At the transition-state theory on ωB97M-V//r2SCAN+rVV10 level, tris(methylcyclopentadienyl)yttrium adsorbed on a full inhibitor layer of (dimethylamino)trimethylsilane (bound by SiMe3(NMe2) + H* → SiC3H9* + C2H7N; 2.5 per nm²) on amorphous HfO₂ with 6.7 OH/nm² (1.19 nm² surface unit cell, gas-phase pressure of 10 Pa) (remark: not checked against measurements; one patch of a glass that a learned potential made; with estimated vibrations) shows a log10 of the equilibrium fractional coverage by the intact molecule, ignoring reactions (250 °C) of -4.8.
At the transition-state theory on optB88-vdW//r2SCAN+rVV10 level, H2O adsorbed on a full inhibitor layer of aniline (bound by aniline → C6H6N* + ½ H2; 2.7 per nm²) on bare tungsten(110) (1.48 nm² surface unit cell, gas-phase pressure of 10 Pa) (remark: r2SCAN+rVV10 missed its lab check on layers' densities and losses) shows a log10 of the equilibrium fractional coverage by the intact molecule, ignoring reactions (250 °C) of -7.9.
According to transition-state theory on ωB97M-V//r2SCAN+rVV10, TiBr4 adsorbed on a full inhibitor layer of (dimethylamino)trimethylsilane (bound by SiMe3(NMe2) + H* → SiC3H9* + C2H7N; 2.8 per nm²), less one molecule per cell, on amorphous SiO2 with 4.1 OH per nm² (1.45 nm² cell, gas at 10 Pa) (remark: not checked against measurements; one patch of a glass that a learned potential made; the slab has a lower form; with estimated vibrations) has a log10 of the equilibrium fractional coverage by the intact molecule, ignoring reactions (400 °C) of -9.5.